Simulation summary

We ran GGA-PBEsol on the band of the Si-O stretch of OH bonded to Hf and Si (one mode per cell) at the reacting site after the step O-H* + HfCl4 → O-HfCl3* + HCl on α-quartz SiO2(0001) with 9.7 geminal silanols per nm² (1.4 nm² cell) (remark: the product may have lower forms) and found that its mean bond distance of the stretching bonds is 1.682 Å.